DFT results

compound; symmetry; system; functional; remark; density of states within about 0.2 eV of the Fermi level [states/eV per atom]
CaCu2Al3; P6/mmm; -; HISS; -; 0.228
MoTiSiGe3; C2; -; r2SCAN meta-GGA; -; 0.401
MgHf2C (magnesium hafnium carbide); P6_3/mmc; -; optB88-vdW; -; 0.667
TiAu4 intermetallic; I4/m; +2.4% biaxial strain parallel to (110); r²SCAN+D3(BJ)-ATM; doubtful: the average over energy may be far from the value at the Fermi level itself, and can even change the other way; 0.641